DFT results

| Compound | Space group | Case | Method | Remark | ω_max(Γ) [cm⁻¹] |
|---|---|---|---|---|---|
| D022 Al3Ta | I4/mmm, No. 139 | -3.6% equibiaxial strain in (110) | PBEsol | without LO-TO splitting | 428 |